First-principles data

tetragonal Sn₃Y₄La₂O₂ (space group No. 139) by r2SCAN → ΔHf -1.75 eV atom⁻¹
rhombohedral Y₂C₃N₆ (space group No. 167) by HSE06 → unit-cell edge length a 6.458 angstrom, c lattice constant 29.62 angstrom, crystal density 2.773 g cm⁻³, average nearest-neighbor distance 1.423 angstrom, mean interatomic distance between yttrium and its 6 nearest neighbouring atoms 2.358 angstrom
CuZn3Ga (space group Cmcm), (010) surface, 11.5 Å film by HSE06 → computed band gap 0.00 eV
tetragonal Rh₆VZr (space group No. 123) by HSE06 → DOS near EF (about ±0.4 eV) 0.492 states/eV per atom
monoclinic Pb₅SSe₃Te (space group No. 8), neutral vacancy on the lead sublattice (VPb) (next to 2 S, 3 Se and 1 Te), relative to the pure elements, supercell of 30 atoms by SCAN+rVV10 (remark: doubtful: it includes the strain energy of another functional's geometry) → energy of formation 2.11 eV
(100)-oriented tetragonal Nb₂HfSi₂ surface (space group No. 127), film thickness 6.8 Å by HSE06 → computed band gap 0.00 eV
La3IrPt2 (space group C2/m) by PBEsol → Debye temperature from elastic wave velocities 184.2 K
trigonal Ti₁₀Ge₇ (space group No. 162), vanadium replacing titanium (site 2 of 3), site fraction 1/20 by HSE06 → DOS near EF (about ±0.4 eV) 0.472 states/eV per atom
CsKO2 (space group C2/c), Sr substituting for K, 1 in 8 by HSE06 (remark: doubtful: a hybrid seldom loses a moment, so this one has probably kept a false state from its start) → computed widest DOS gap near the Fermi level EF 2.697 eV, computed energy of the lowest unoccupied state relative to the highest occupied state 0.000 eV, M_tot per cell 0.000 Bohr magnetons, highest spin magnetic moment among all atomic sites 0.000 Bohr magnetons
ZnGeSn2O6 (space group R3), Bi substituting for Ge, 1 in 4 by r2SCAN → substitutional energy 0.40 eV
tetragonal V₂ZnO₄, bismuth replacing vanadium (Bi_{V}), site fraction 1/8 by optPBE-vdW (remark: doubtful: it includes the strain energy of another functional's geometry) → substitutional energy 4.79 eV
tetragonal Sn₄TaTi (space group No. 140), vanadium replacing tantalum, site fraction 1/4 by PET-OMAD-S (machine-learned potential) → substitutional energy -0.09 eV
PdPt₈, (110) slab, thickness ≈ 12 Å, indexed as {100} in the underlying cubic cell, Ru substituted for the outermost Pt by HSE12s → computed band gap 0.00 eV
monoclinic Al₂S₃ (space group No. 12), neutral vacancy on the aluminum sublattice (VAl) (6-fold site), 60 atoms per supercell by r2SCAN → M_tot per cell 2.996 Bohr magnetons, highest spin magnetic moment among all atomic sites 0.331 Bohr magnetons
(100)-oriented tetragonal Zr₅Mg₄ surface (space group No. 139), film thickness 4.7 Å by PBEsol → γ_surf 1.58 J/m^2
(101̄0)-oriented rhombohedral InLiSe₂ surface (space group No. 166), film thickness 9.0 Å by PBEsol → workfunction 5.33 eV
monoclinic Ni₅Pd₂CoFe (space group No. 8) by EAM (force field) → bulk modulus K 154 GPa
hexagonal Y₃CBi (space group No. 194) by MVS → DOS near EF (about ±0.2 eV) 0.938 states/eV per atom
(100)-oriented tetragonal PdFeYSi₂ surface (space group No. 119), film thickness 7.9 Å by PBEsol → workfunction 4.27 eV
orthorhombic CdNa₂Br₄ (space group No. 65), neutral native cadmium interstitial (Cdᵢ), 28 atoms per supercell by r2SCAN → maximum host-atom displacement 0.116 angstrom
(110)-oriented monoclinic TaRb₂F₂Br₄ surface (space group No. 12), film thickness 5.9 Å by HSE06 → computed band gap 0.00 eV
(100)-oriented tetragonal SnIn₂Ag₂ surface (space group No. 127), film thickness 16.4 Å by r2SCAN (remark: doubtful) → DOS near EF (about ±0.2 eV) 0.335 states/eV per atom
(101̄0)-oriented trigonal YBa₂S₃ surface (space group No. 164), film thickness 14.4 Å by HISS (remark: doubtful: it includes the strain energy of another functional's geometry) → γ_surf 0.70 J/m^2
Ti3Au4 (space group I4/mmm) by HSE06 (remark: doubtful: it includes the strain energy of another functional's geometry) → ΔHf -0.45 eV atom⁻¹